Calculated properties

formula & space group & system & functional & remark & result \\
\hline
FeCo4Ni4 & I4/mmm & Pd substituting for Ni, 1 in 12 & r2SCAN & - & a 7.430 Å; c-axis length 3.569 Å; average distance from the impurity site to the 12 nearest atoms 2.531 Å; per-atom volume change ΔV/V_0 1.845 % \\
KRuO3 & R-3m & (10-11) surface, 4.5 Å film & SevenNet-l3i5 (machine-learned potential) & - & surface energy per unit area 0.20 J/m² \\
CrAl4 & I4/m & (110) surface, 9.1 Å film & SevenNet-l3i5 (machine-learned potential) & - & surface energy per unit area 1.23 J/m² \\
ordered Al₀.₇₅Ga₁.₂₅NP & P1 & - & GW (G₀W₀@r2SCAN) & - & calculated VBM–CBM gap 1.41 eV \\
Tl₃ClBr₂ & Immm & (010) surface, 13.0 Å thick film & r2SCAN & - & ionization energy 5.64 eV \\
FeCoPdNi & P4mm & - & PBEsol & - & C12 76.96 GPa; C13 166.9 GPa; C33 300.9 GPa; C44 131.0 GPa; highest spin moment of any atom 2.745 Bohr magnetons; Poisson's ratio ν_H in the Hill approximation 0.300 \\
Sc2CoGa & Fm-3m & neutral Sc-on-Ga antisite, 32-atom cell & r2SCAN+rVV10 & not the ground state; doubtful: the average over energy may be far from the value at the Fermi level itself, and can even change the other way & density of electronic states g(E) within roughly 0.4 eV on either side of the Fermi level 0.573 states/eV per atom \\
Ge₄MgSb₁₅Te₂₈ & P3m1 & - & LDA & - & calculated largest gap near E_F 0.287 eV; calculated gap between the highest occupied and lowest unoccupied levels 0.000 eV \\
GaAl₂As₃ & P3m1 & (112̄0) surface, 4.0 Å thick film & PBEsol+D3(BJ) & - & calculated VBM–CBM gap 1.81 eV \\
Sr₃GeO₅ & P4̄3m & - & HSE06 & - & calculated largest gap near E_F 3.847 eV; calculated gap between the highest occupied and lowest unoccupied levels 3.847 eV \\
BaCaCdAs₂ & Cmc2₁ & (100) surface, 6.6 Å thick film & r2SCAN+rVV10 & - & electron affinity 3.15 eV \\
CaPd₄Ga₂Al & R3̄m & (101̄0) surface, 3.7 Å thick film & HSEsol & doubtful: it includes the strain energy of another functional's geometry & surface energy per unit area 1.35 J/m² \\
MoO₃ & P1 & neutral oxygen-site vacancy (site 9 of 12), simulation box of 32 atoms & r2SCAN & - & average outward movement of the atoms coordinating the defect site -0.009 Å; max. displacement of host atoms 0.578 Å \\
ScV3B8 & P6/mmm & neutral Sc vacancy, 48-atom cell & PBEsol & - & density of electronic states g(E) within roughly 0.4 eV on either side of the Fermi level 0.307 states/eV per atom \\
Ba₂MgAu & P4/mmm & (110) surface, 11.4 Å thick film & r2SCAN+SOC & - & density of electronic states g(E) within roughly 0.2 eV on either side of the Fermi level 0.944 states/eV per atom \\
MgZn5SeTe5 & P1 & Bi substituting for Zn (site 1 of 5), 1 in 10 & LAK & doubtful: it includes the strain energy of another functional's geometry & substitution energy E_sub 2.62 eV \\